Calculated properties

surface reaction MoO2(C2H4)I_ads → MoO2I_ads + C2H4_ads over Mo(110) by RPBE//rev-vdW-DF2 (remark: this method puts whole depositions too far uphill; a bond is so stretched that an adsorbate may be little more than its pieces) => reaction energy relative to isolated adsorbed species, without coadsorbate interactions -0.48 eV